RPBE predicts that a (010) slab of silicon(IV) oxide (Cc, No. 9) (4.4 Å film) (remark: doubtful: it includes the strain energy of another functional's geometry) has a specific surface energy of 0.49 J/m². Measurements on SiO2 (amorphous) find a mean surface energy of 0.259 J/m² (296 K, surface enthalpy, dried precipitated silica gel, heat of solution calorimetry).
SevenNet-0 (machine-learned potential) predicts that a (001) slab of rutile hafnium(IV) oxide (14.6 Å film) has a specific surface energy of 1.80 J/m².
PET-OMat-S (machine-learned potential) predicts that the (11-20) surface of CoCu (P-6m2) (3.7 Å film) has a specific surface energy of 2.01 J/m².
PET-OMAD-S (machine-learned potential) gives a (10-10) slab of HfZrC2 (R-3m, No. 166) (5.7 Å film) a specific surface energy of 3.74 J/m².